DFT results

| formula | symmetry | case | theory | result |
|---|---|---|---|---|
| Sr2Mg3GaSn4 | P-4m2 | neutral Sn vacancy (site 3 of 3), 30-atom cell | HISS | near-Fermi-level density of states (DOS, window half-width ≈ 0.4 eV) 0.298 states/eV per atom |
| Mg10Zn2Sc | P1 | close pair | r2SCAN+rVV10 | near-Fermi-level density of states (DOS, window half-width ≈ 0.4 eV) 0.379 states/eV per atom; pair association energy (negative favors association) 0.144 eV |
| CaLa$_3$Te$_4$ | Cmmm | neutral Te vacancy (next to 2 Ca and 4 La), supercell of 32 atoms | DFT (LDA) | near-Fermi-level density of states (DOS, window half-width ≈ 0.4 eV) 0.534 states/eV per atom |
| ScRhCu$_2$ | P4/mmm | neutral Rh-on-Cu antisite defect, supercell of 32 atoms | DFT-r2SCAN | near-Fermi-level density of states (DOS, window half-width ≈ 0.4 eV) 0.180 states/eV per atom |
| CoNiZn$_2$ | Fm$\bar{3}$m | substitutional Li impurity at the Ni site, site fraction 1/8 | DFT-PBEsol | near-Fermi-level density of states (DOS, window half-width ≈ 0.4 eV) 0.759 states/eV per atom |
| Sr$_2$Ir$_3$AgSn$_4$ | P$\bar{4}$m2 | - | DFT-r2SCAN | near-Fermi-level density of states (DOS, window half-width ≈ 0.4 eV) 0.576 states/eV per atom |
| Y$_2$BiO$_2$ | I4/mmm | substitutional In impurity at the Bi site, with 20% indium | DFT-r2SCAN | near-Fermi-level density of states (DOS, window half-width ≈ 0.4 eV) 0.218 states/eV per atom |
| InBiO$_2$ | R$\bar{3}$m | substitutional Cd impurity at the In site, site fraction 1/7 | DFT (LDA) | near-Fermi-level density of states (DOS, window half-width ≈ 0.4 eV) 0.136 states/eV per atom |